Within r2SCAN, Ag₃SiO₄ (space group R3c, No. 161) is found to have a calculated density of 6.59 g/cm3, a signed distance to the hull of all other phases (positive above) of 33 meV/atom, an E_coh of 4.28 eV atom⁻¹ and a DOS(E_F) of 0.30 per eV per atom.

Within r2SCAN, Ag₂CdGeS₄ (space group Pna2₁, No. 33) is found to have a shear modulus of elasticity of 16 GPa and a Young's modulus of 43 GPa.